compound	space group	case	theory	remark	substitution energy [eV]
FeAl	Pm-3m	Ga substituting for Fe, 1 in 16	DFT-PBEsol	-	0.73
CuAu-type CuInS2	-	P-for-S substitution (P_{S}), sublattice concentration 1/16	r2SCAN+SOC	doubtful: it includes the strain energy of another functional's geometry	1.28
T′-La2CuO4	I4/mmm	K-for-La substitution (K_{La}), sublattice concentration 1/10	DFT-PBEsol	-	8.73
MoSi2-type Ti2Pd	I4/mmm	Nb-for-Ti substitution (Nb_{Ti}), sublattice concentration 1/18	DFT-HSE06	-	0.52
Mg3Ga2SnO8	Cm	Al-for-Mg substitution (Al_{Mg}) (site 1 of 3), sublattice concentration 1/6	DFT-PBEsol	-	-0.39
2H-NbSe2	P63/mmc	I-for-Se substitution (I_{Se}), sublattice concentration 1/16	rev-vdW-DF2	-	-0.21
Zr3Al2	P42/mnm	Hf-for-Zr substitution (Hf_{Zr}) (site 2 of 3), sublattice concentration 1/24	DFT-HSE06	doubtful: it includes the strain energy of another functional's geometry	0.17
YAl3C3	P63/mmc	Pb-for-Al substitution (Pb_{Al}) (3-fold site), sublattice concentration 1/18	DFT-PBEsol	-	4.28
Ca6NiSb2	P-62m	As substituting for Sb, 1 in 12	DFT-r2SCAN	-	-0.17
rock-salt InP	Fm-3m	Pt substituting for In, 1 in 16	DFT-HSE06	doubtful: it includes the strain energy of another functional's geometry	-1.08
Mg3Cd4Se2Te5	P1	Ga substituting for Cd (site 1 of 4), 1 in 8	DFT-PBEsol	-	0.95
MgNiP	P63/mmc	S-for-P substitution (S_{P}), sublattice concentration 1/8	MACE-MPA-0 (machine-learned potential)	-	-0.35